DFT results

When SbSc₂Te [#194] is calculated with DFT-PBEsol (remark: without LO-TO splitting), the ω_max(Γ) is 239 cm^-1.
We ran r²SCAN+rVV10 on a substitutional vanadium impurity at the chromium site in CoCrMgS₄ [#74] (1-in-4 replacement) and found that its total magnetic moment per cell is 11 μ_B and its largest local magnetic moment (spin contribution) is 2.839 μ_B.
We ran MS-PBEl on Br₆K₂U [#225] and found that its net magnetization is 0.22 μ_B/atom.
When AsGa₅P₂Sb₂ [#44] is calculated with DFT-PBEsol, the vt (polycrystal) is 2.795 km s⁻¹ and the θD^el is 321.2 K.